ordered IrRhZnAl₀.₅In₀.₅ (P-42m) by BEEF-vdW -> volume 14.8 Å^3/atom
Hf₃Cu₂Zn₃ (P-62m), silver substituting for copper, 1 in 6 by PBEsol -> substitutional energy 0.70 eV
Ba3MnGe2O8 (P-3m1), neutral O vacancy (2-fold site), 28-atom cell by PBEsol+DMFT -> maximum PM-phase persistent d-shell moment 4.834 μ_B, max. d-shell μ_inst 4.851 μ_B
PdAuSb₂ (P-3m1) by MS-B86bl -> calculated bandgap 0.00 eV
NiAs-type AlP (P63/mmc), neutral Al vacancy, 72-atom cell, P-rich by r2SCAN -> formation enthalpy 1.83 eV
Mg2Cd3SSe4 (Cm), neutral Se vacancy (site 2 of 4), 30-atom cell by r2SCAN -> calculated largest E_g near the Fermi energy 1.817 eV, calculated energy separation between the highest filled and lowest empty states 1.817 eV
ordered GeSe₀.₂₅Te₀.₇₅ (Cm), neutral selenium vacancy, 32-atom cell by PBEsol -> average outward displacement of the defect's nearest neighbors -0.182 Å, displacement d_max of the most displaced host atom 0.684 Å
CaLa₂Zn (Immm) by HSEsol+SOC -> electronic DOS in a window of about ±0.2 eV centered on the Fermi energy 0.709 states/eV per atom, average electron speed at the Fermi level 4.108 10⁵ m/s
Ge₂Te₃ (R-3m), (11-20) surface, 4.1 Å film by mBEEF -> electronic DOS in a window of about ±0.2 eV centered on the Fermi energy 0.545 states/eV per atom
CaYAu2Ga4 (Amm2), Ti substituting for Ca, 1 in 4 by PBEsol -> electronic DOS in a window of about ±0.4 eV centered on the Fermi energy 0.356 states/eV per atom
LaSc₃Zn₄ (P4/mmm), neutral lanthanum interstitial, 32-atom cell, from the pure elements by MS-PBEl (remark: doubtful: it includes the strain energy of another functional's geometry) -> formation enthalpy 3.65 eV
CaPtH₄, (001)-oriented film, about 10 Å thick (on the ordered crystal's own axes) by HSE12 -> ionization energy 6.98 eV